With DFT (r2SCAN), we obtain for an In atom (neighbours O at 2.05, 2.11, 2.17, 2.18 and 2.25 Å; nearest metal Zn at 3.09 Å; 4.02 Å from the defect) at interstitial H (charge 0; as H on metal; nearest metals In at 2.0 Å, Ga at 2.1 Å, Ga at 2.7 Å, Ga at 2.7 Å and In at 2.8 Å) in a-InGaZnO4 (cooling rate 3 K/ps) (remark: a learned potential made the glass; the structure isn't a minimum in HSE06; this method's Ga and In couplings were 30 to 70% too small in two measured radicals; the isotropic part lacks core polarization; this form is never the stable one in HSE06) a Fermi contact term for ¹¹⁵In of -22.0 MHz, a ¹¹⁵In hyperfine coupling tensor principal component (smallest in magnitude) of -20.9 MHz, a principal ¹¹⁵In hyperfine coupling constant of intermediate magnitude of -22.3 MHz and a ¹¹⁵In A-tensor principal value (largest by absolute value) of -22.7 MHz.
Calculations on an In atom (neighbours O at 2.06, 2.11, 2.12, 2.14 and 2.18 Å; nearest metal Zn at 3.00 Å; 4.64 Å from the defect) at an O vacancy (charge +1; the missing O was bonded to 3 In and 1 Zn; nearest metals In at 2.0 Å, Zn at 2.1 Å, In at 2.2 Å, In at 2.6 Å and Zn at 3.6 Å) in a-InGaZnO (In:Ga:Zn = 2:1:2) with DFT (r2SCAN) (remark: not checked against measurements; a learned potential made the glass; this method's Ga and In couplings were 30 to 70% too small in two measured radicals; the isotropic part lacks core polarization; this form is never the stable one in HSE06) yield a Fermi contact term for ¹¹⁵In of 90.9 MHz, a ¹¹⁵In hyperfine coupling tensor principal component (smallest in magnitude) of 86.4 MHz, a principal ¹¹⁵In hyperfine coupling constant of intermediate magnitude of 86.7 MHz and a ¹¹⁵In A-tensor principal value (largest by absolute value) of 99.5 MHz.
Calculations on an In atom (neighbours O at 2.10, 2.11, 2.19, 2.19 and 2.21 Å; nearest metal Ga at 2.88 Å; 2.4 Å from the defect) at an O vacancy holding one H (charge 0; as H on metal; the missing O was bonded to 3 In and 1 Ga; nearest metals Ga at 2.2 Å, In at 2.4 Å, In at 2.5 Å, In at 2.6 Å and Zn at 3.1 Å) in a-InGaZnO (In:Ga:Zn = 1:2:1) with LAK on r²SCAN geometries (remark: not checked against measurements; a learned potential made the glass; it may ionize in a larger cell; the isotropic part lacks core polarization; this form is never the stable one in HSE06) yield a Fermi contact term for ¹¹⁵In of 202 MHz, a ¹¹⁵In hyperfine coupling tensor principal component (smallest in magnitude) of 200 MHz, a principal ¹¹⁵In hyperfine coupling constant of intermediate magnitude of 200 MHz and a ¹¹⁵In A-tensor principal value (largest by absolute value) of 206 MHz.
With LAK on r²SCAN geometries, we obtain for an In atom (neighbours O at 2.11, 2.12, 2.17, 2.24 and 2.31 Å; nearest metal In at 3.27 Å; 2.46 Å from the defect) at an O vacancy (charge +1; the missing O was bonded to 2 In and 2 Zn; nearest metals Zn at 1.9 Å, In at 2.0 Å, In at 2.5 Å, Zn at 3.0 Å and Ga at 3.4 Å) in a-InGaZnO (In:Ga:Zn = 1:1:2) (remark: not checked against measurements; a learned potential made the glass; the isotropic part lacks core polarization; this form is never the stable one in HSE06) a Fermi contact term for ¹¹⁵In of 84.0 MHz, a ¹¹⁵In hyperfine coupling tensor principal component (smallest in magnitude) of 76.0 MHz, a principal ¹¹⁵In hyperfine coupling constant of intermediate magnitude of 77.0 MHz and a ¹¹⁵In A-tensor principal value (largest by absolute value) of 99.0 MHz.
Calculations on an In atom (neighbours O at 2.12, 2.18, 2.19, 2.23, 2.25 and 2.30 Å; nearest metal Zn at 3.10 Å; 4.81 Å from the defect) at an O vacancy (charge +1; the missing O was bonded to 1 In and 3 Zn; nearest metals In at 2.1 Å, Zn at 2.2 Å, Zn at 2.5 Å, Zn at 2.7 Å and Zn at 3.3 Å) in amorphous In-Ga-Zn oxide (In:Ga:Zn = 3:1:1) with DFT (r2SCAN) (remark: not checked against measurements; a learned potential made the glass; it may ionize in a larger cell; this method's Ga and In couplings were 30 to 70% too small in two measured radicals; the isotropic part lacks core polarization; this form is never the stable one in HSE06) yield a Fermi contact term for ¹¹⁵In of 185 MHz, a ¹¹⁵In hyperfine coupling tensor principal component (smallest in magnitude) of 183 MHz, a principal ¹¹⁵In hyperfine coupling constant of intermediate magnitude of 183 MHz and a ¹¹⁵In A-tensor principal value (largest by absolute value) of 188 MHz.
With HSE06 on r²SCAN geometries, we obtain for an In atom (neighbours O at 2.08, 2.09, 2.14, 2.15 and 2.46 Å; H at 2.02 Å; nearest metal In at 3.16 Å; 2.02 Å from the defect) at an O vacancy holding one H (charge 0; as H on metal; the missing O was bonded to 3 In; nearest metals In at 2.0 Å, In at 2.3 Å, In at 2.5 Å, In at 3.0 Å and In at 3.5 Å) in a-InGaZnO (In:Ga:Zn = 3:2:1) (remark: not checked against measurements; a learned potential made the glass; it may ionize in a larger cell; this method's Ga and In couplings were 30 to 70% too small in two measured radicals; the isotropic part lacks core polarization; this form is never the stable one in HSE06) a Fermi contact term for ¹¹⁵In of 245 MHz, a ¹¹⁵In hyperfine coupling tensor principal component (smallest in magnitude) of 226 MHz, a principal ¹¹⁵In hyperfine coupling constant of intermediate magnitude of 227 MHz and a ¹¹⁵In A-tensor principal value (largest by absolute value) of 282 MHz.
With LAK on r²SCAN geometries, we obtain for an In atom (neighbours O at 2.11, 2.12, 2.16, 2.18, 2.27 and 2.54 Å; nearest metal In at 3.21 Å; 4.76 Å from the defect) at an O vacancy (charge +1; the missing O was bonded to 1 In and 2 Ga; nearest metals Ga at 1.9 Å, Ga at 2.0 Å, In at 2.5 Å, In at 2.9 Å and Ga at 3.2 Å) in amorphous In-Ga-O with In:Ga = 1:1 (remark: not checked against measurements; a learned potential made the glass; it may ionize in a larger cell; the isotropic part lacks core polarization; this form is never the stable one in HSE06) a Fermi contact term for ¹¹⁵In of 134 MHz, a ¹¹⁵In hyperfine coupling tensor principal component (smallest in magnitude) of 129 MHz, a principal ¹¹⁵In hyperfine coupling constant of intermediate magnitude of 130 MHz and a ¹¹⁵In A-tensor principal value (largest by absolute value) of 143 MHz.
Calculations on an In atom (neighbours O at 2.05, 2.07, 2.14 and 2.53 Å; nearest metal Ga at 2.83 Å; 1.96 Å from the defect) with the most spin in its sphere at an O vacancy (charge +1; the missing O was bonded to 2 In and 1 Ga; nearest metals Ga at 1.6 Å, In at 2.0 Å, Zn at 3.2 Å, Zn at 3.3 Å and In at 3.3 Å) in amorphous In-Ga-Zn oxide (In:Ga:Zn = 5:1:6) with HSE06 on r²SCAN geometries (remark: not checked against measurements; a learned potential made the glass; this method's Ga and In couplings were 30 to 70% too small in two measured radicals; the isotropic part lacks core polarization; this form is never the stable one in HSE06) yield a Fermi contact term for ¹¹⁵In of 1630 MHz, a ¹¹⁵In hyperfine coupling tensor principal component (smallest in magnitude) of 1530 MHz, a principal ¹¹⁵In hyperfine coupling constant of intermediate magnitude of 1536 MHz and a ¹¹⁵In A-tensor principal value (largest by absolute value) of 1822 MHz.
With DFT (r2SCAN), we obtain for an In atom (neighbours O at 2.06, 2.07, 2.08, 2.13 and 2.50 Å; nearest metal Ga at 3.11 Å; 2.34 Å from the defect) at an O vacancy (charge +1; the missing O was bonded to 3 In and 1 Zn; nearest metals In at 2.0 Å, Zn at 2.1 Å, In at 2.3 Å, In at 2.3 Å and In at 3.7 Å) in a-InGaZnO (In:Ga:Zn = 2:1:1) (remark: not checked against measurements; a learned potential made the glass; it may ionize in a larger cell; this method's Ga and In couplings were 30 to 70% too small in two measured radicals; the isotropic part lacks core polarization; this form is never the stable one in HSE06) a Fermi contact term for ¹¹⁵In of 302 MHz, a ¹¹⁵In hyperfine coupling tensor principal component (smallest in magnitude) of 293 MHz, a principal ¹¹⁵In hyperfine coupling constant of intermediate magnitude of 294 MHz and a ¹¹⁵In A-tensor principal value (largest by absolute value) of 320 MHz.
Calculations on an In atom (neighbours O at 2.05, 2.09, 2.13, 2.18 and 2.39 Å; nearest metal Ga at 3.14 Å; 2.39 Å from the defect) at an O vacancy (charge +1; the missing O was bonded to 2 In, 1 Ga and 1 Zn; nearest metals In at 1.9 Å, Zn at 2.2 Å, In at 2.4 Å, Ga at 2.6 Å and Ga at 3.7 Å) in a-InGaZnO (In:Ga:Zn = 2:3:1) with DFT (r2SCAN) (remark: not checked against measurements; a learned potential made the glass; it may ionize in a larger cell; this method's Ga and In couplings were 30 to 70% too small in two measured radicals; the isotropic part lacks core polarization; this form is never the stable one in HSE06) yield a Fermi contact term for ¹¹⁵In of 102 MHz, a ¹¹⁵In hyperfine coupling tensor principal component (smallest in magnitude) of 100 MHz, a principal ¹¹⁵In hyperfine coupling constant of intermediate magnitude of 101 MHz and a ¹¹⁵In A-tensor principal value (largest by absolute value) of 104 MHz.